## bare Cu(111) surface, reaction Hacac → C5H7O2* + H* (by C-H scission; Hacac = acetylacetone (enol)), 0.88 nm² supercell
r2SCAN+rVV10 results
Bader charge of the reacting C atom at the transition state: -0.14 e
Bader charge of the reacting H atom at the transition state: -0.10 e

## bare Ru(0001) surface, reaction Ru(tmm)(CO)3 → C7H5O3Ru* + H* (by C-H scission; Ru(tmm)(CO)3 = tricarbonyl(trimethylenemethane)ruthenium) at a full inhibitor layer of C6H6 (bound by C6H6 → C6H6*; 2.5 per nm²), 1.57 nm² supercell
r2SCAN+rVV10 results
remark: an inhibitor lifts off the surface, over an unknown barrier; includes a rearrangement of the surface; the inhibitors move aside, over an unknown barrier
Bader charge of the reacting C atom at the transition state: -0.34 e
Bader charge of the reacting H atom at the transition state: -0.06 e

## bare W(110) surface, reaction Hf(NMe2)4 → C8H23HfN4* + H* (by C-H scission; Hf(NMe2)4 = tetrakis(dimethylamido)hafnium) at a full inhibitor layer of benzenethiol (bound by PhSH → C6H5* + S* + ½ H2; 2.0 per nm²), 1.48 nm² supercell
r2SCAN+rVV10 results
remark: an unconfirmed saddle
Bader charge of the reacting C atom at the transition state: 0.55 e
Bader charge of the reacting H atom at the transition state: -0.25 e